DFT results

1. double perovskite Sr$_2$AlNbO$_6$, uniaxially strained by +3% along [111]: DFT (r2SCAN) E$_{strained}$ − E$_{unstrained}$ 9.917 meV/atom, σ$_{uniaxial}$ (tensile > 0) 8.878 GPa
2. ordered HgGe$_{0.5}$Si$_{0.5}$As$_2$ (I$\bar{4}$, No. 82), uniaxially strained by +2% along [001], zero transverse strain: B1WC E$_{strained}$ − E$_{unstrained}$ 2.581 meV/atom, σ$_{uniaxial}$ (tensile > 0) 1.840 GPa
3. AlB$_2$P$_3$ (P3m1, No. 156), uniaxially strained by +1.5% along [0001], zero transverse strain: PET-OMat-S (machine-learned potential) E$_{strained}$ − E$_{unstrained}$ 2.893 meV/atom, σ$_{uniaxial}$ (tensile > 0) 4.249 GPa
4. CaO (P63/mmc), +1.5% biaxial strain in the (0001) plane: r2SCAN+D4 E$_{strained}$ − E$_{unstrained}$ 5.270 meV/atom, avg. in-plane stress (+ = tension) 4.021 GPa
5. TiTeSe$_2$S$_2$ (P$\bar{1}$, No. 2), +3.6% biaxial strain in (100), no Poisson relaxation: optPBE-vdW E$_{strained}$ − E$_{unstrained}$ 13.78 meV/atom, avg. in-plane stress (+ = tension) 2.388 GPa
6. ordered Ba$_{0.75}$Sr$_{0.25}$C$_2$ (C2, No. 5), under +1.8% shear between [100] and [010]: PET-OMAD-S+D3(BJ) (machine-learned potential) E$_{strained}$ − E$_{unstrained}$ 0.736 meV/atom, shear component of the stress tensor 0.598 GPa
7. Sn$_4$S$_5$ (I4/m, No. 87), +2.4% biaxial strain in (110), no Poisson relaxation: PET-OMAD-S (machine-learned potential) E$_{strained}$ − E$_{unstrained}$ 9.592 meV/atom, avg. in-plane stress (+ = tension) 2.581 GPa
8. double perovskite NaLa$_2$TaO$_6$, under +2.25% shear between [010] and [100]: DFT (r2SCAN) E$_{strained}$ − E$_{unstrained}$ 1.235 meV/atom, shear component of the stress tensor 1.268 GPa
9. S (P3$_2$21, No. 154), under +1.2% shear between [1$\bar{1}$00] and [11$\bar{2}$0]: r2SCAN+D3(BJ) E$_{strained}$ − E$_{unstrained}$ 0.062 meV/atom, shear component of the stress tensor 0.079 GPa
10. SrTiF$_6$ (R$\bar{3}$m, No. 166), ε$_{biax}$ = -1.5% in the (0001) plane: SOGGA E$_{strained}$ − E$_{unstrained}$ 3.373 meV/atom, avg. in-plane stress (+ = tension) -2.331 GPa
11. ordered Si$_{0.5}$Ge$_{0.5}$ (Imm2, No. 44), ε$_{biax}$ = -2.4% in the (001) plane: DFT (LDA) E$_{strained}$ − E$_{unstrained}$ 12.66 meV/atom, avg. in-plane stress (+ = tension) -3.850 GPa
12. Cs$_2$Al$_2$P$_2$S (C2/m, No. 12), ε$_{biax}$ = -2% in the (001) plane: DFT (r2SCAN) E$_{strained}$ − E$_{unstrained}$ 6.200 meV/atom, avg. in-plane stress (+ = tension) -1.836 GPa
13. NaCl-type InSe, ε$_{biax}$ = +2.25% in the (001) plane: DFT (r2SCAN) (remark: doubtful: the k-mesh, or the interpolation on it, may be too coarse) E$_{strained}$ − E$_{unstrained}$ 4.481 meV/atom, avg. in-plane stress (+ = tension) 1.076 GPa
14. α-WO$_3$ (P4/ncc, No. 130), uniaxially strained by +3% along [110]: DFT (r2SCAN) E$_{strained}$ − E$_{unstrained}$ 9.129 meV/atom, σ$_{uniaxial}$ (tensile > 0) 7.226 GPa
15. BN (F-43m), +3.6% uniaxial strain along [001]: non-SCC DFTB (tight binding) E$_{strained}$ − E$_{unstrained}$ 15.38 meV/atom, σ$_{uniaxial}$ (tensile > 0) 21.25 GPa
16. GaAlBAs$_3$ (P3m1, No. 156), ε$_{biax}$ = -3% in the (0001) plane: SevenNet-0 (machine-learned potential) E$_{strained}$ − E$_{unstrained}$ 14.91 meV/atom, avg. in-plane stress (+ = tension) -4.017 GPa